Computed values

Task: estimate the r2SCAN+rVV10 result for the etch step F2(g) → F (on a further H) + F (on the site's own Si), with the surface's Si-Si (the named bond) and Si-H parted, which frees HF (the first reaction of F2 near the Si-Si back bond of (*Si)(*SiH)2SiF) on Si(110), with one H on each top Si atom (1.25 nm² cell) (remark: not checked against measurements).
Answer: reaction energy (from the separated reactants to the product) -6.09 eV

Task: estimate the B2GP-PLYP-D3(BJ)//ωB97X-D3(BJ) result for the gas-phase dissociative ionization e⁻ + SiCl2(SMe2) → SiCl(SMe2) + Cl⁺ + 2 e⁻ (remark: not checked against measurements).
Answer: thermochemical threshold energy at 0 K 17.13 eV

Task: estimate the HSE06-D3(BJ)//r2SCAN+rVV10 result for HfCl4 adsorbed on a full inhibitor layer of CF3COOH (bound by CF3COOH + OH* → C2O2F3* + H2O; 3.4 per nm²), less one molecule per cell, on amorphous SiO$_{2}$ with 4.1×10¹⁴ OH/cm² (surface cell area 1.45 nm²) (remark: not checked against measurements; one patch of a glass that a learned potential made; the slab has a lower form).
Answer: molecular adsorption energy (negative if bound) -0.91 eV

Task: estimate the PBEsol ΔSCF on r2SCAN+rVV10 geometries result for an O atom (bonded to C, and to Al of the surface) of intact adsorbed hexafluoroacetylacetone (enol) on a-Al$_{2}$O$_{3}$ with OH coverage of 7.2 nm⁻² (θ = 0.90 nm⁻²) (remark: not checked against measurements; one small patch, and a learned potential made the glass; the surface is metastable, as it has a lower form).
Answer: core-level O 1s binding-energy shift (relative to O bonded to C in gaseous Hhfac) -1.29 eV

Q: What does HSE06 ΔSCF give for an added F atom (bonded to 1 Si at 1.60 Å; 0.9 Å into the amorphous SiO2 from the interface at the Si face (0001) of 4H-SiC) at a Si dangling bond (backed by three C) with added F (charge 0; 0.1 Å into the amorphous SiO2 from the interface at the Si face (0001) of 4H-SiC) in a stack of SiO$_{2}$/4H-SiC stack with (0001) and (000-1) interfaces (model 3) (remark: atoms' shifts narrowly missed their lab check; one small model of the interface)?
A: The core-level F 1s binding energy (from the valence band maximum of 4H-SiC, calibrated to one measured line) is 684.14 eV.

Task: estimate the PBEsol on rescaled r2SCAN geometries result for a free-standing [111] NW (diameter 0.47 nm) of Mo (Im-3m) (periodic cell containing 3 atoms) (remark: this method missed its lab check on elements' work functions; the relaxation wasn't fully converged).
Answer: work function 4.16 eV

Q: What does HSE06 (relaxed in HSE06) give for Cl on O's site in amorphous In-Ga-Zn oxide (In:Ga:Zn = 5:1:3) (mean over sites, Fermi level at the conduction band minimum, against ½Cl2 and ½O2) (remark: a learned potential made the glass; not checked against measurements; some sites trap no further electrons)?
A: The formation energy (charge +1) is 1.45 eV.

Q: What does transition-state theory on optB88-vdW//r2SCAN+rVV10 give for the reaction MoCl5 → MoCl4* + Cl* at a full inhibitor layer of bis(dimethylamino)dimethylsilane (bound by SiMe2(NMe2)2 + H* → SiC4H12N* + C2H7N; 1.7 per nm²) on amorphous HfO$_{2}$ with 6.7×10¹⁴ OH/cm² (1.19 nm² surface unit cell, gas-phase pressure of 10 Pa) (remark: not checked against measurements; a higher saddle may lie on the way; a surface atom is drawn up, over an unknown barrier; an unconfirmed saddle; one patch of a glass that a learned potential made; the product can fall back, so it assumes a further step that takes 1 s; with estimated vibrations)?
A: The log10 of the net rate per site in s⁻¹, ignoring competing reactions (250 °C) is 2.2, the log10 of the net rate per site in s⁻¹, ignoring competing reactions (400 °C) is 0.7 and the log10 of the net rate per site in s⁻¹, ignoring competing reactions (550 °C) is -1.8.

Q: What does PBEsol ΔSCF on r2SCAN+rVV10 geometries give for a Mo atom (in C5MoO5; bonded to 5 C, and to 3 Al of the surface) of the adsorbed product of the step Mo(CO)6 → Mo(CO)5* + CO* on uncovered (111) face of aluminum (θ = 0.91 nm⁻²) (remark: not checked against measurements; the product may have lower forms; less sure for a transition metal in a compound)?
A: The core-level Mo 3d5/2 binding-energy shift (relative to Mo bonded to 6 C in gaseous hexacarbonylmolybdenum, after adding the adsorbate-free surface's work function) is -2.35 eV.

Q: What does HSE06 on r2SCAN geometries give for an O atom (neighbours Ga at 1.86 Å (which has 4 O), Zn at 2.01 Å (4 O), In at 2.14 Å (5 O), In at 2.28 Å (5 O); 2.78 Å from the defect) at an O vacancy holding one H (charge +1; as H on metal; the missing O was bonded to 3 In and 1 Ga; nearest metals In at 2.2 Å, In at 2.2 Å, In at 2.3 Å, Ga at 2.4 Å and In at 3.1 Å) in amorphous In-Ga-Zn-O (In:Ga:Zn = 4:1:1) (remark: such values missed their lab check; a learned potential made the glass)?
A: The quadrupole coupling C_Q of ¹⁷O is -2.98 MHz and the field-gradient asymmetry η is 0.62.

Task: estimate the a collision-limit estimate on ωB97M-V//PBE0-D3(BJ) with Lindemann falloff result for the gas-phase reaction Ir(EtCp)(CO)2 → Ir(EtCp)(CO) + CO (remark: not checked against measurements; a ground state's spin is unsure; the products need a change of spin).
Answer: log10 of an upper bound on the rate constant in s⁻¹ (300 °C, in 100 Pa of N2) -5.8

Task: estimate the DFT (r2SCAN) result for a Ga atom (bonded to 4 O; 2.97 Å from the defect) at interstitial H (charge -1; as H on metal; nearest metals Zn at 1.7 Å, Zn at 1.8 Å, Ga at 3.0 Å, Ga at 3.0 Å and Zn at 3.2 Å) in amorphous InGaZnO$_{4}$ (a-InGaZnO$_{4}$) (remark: such values missed their lab check; a learned potential made the glass; usually not the lowest form at this charge).
Answer: quadrupole coupling C_Q of ⁷¹Ga 13.9 MHz and field-gradient asymmetry η 0.87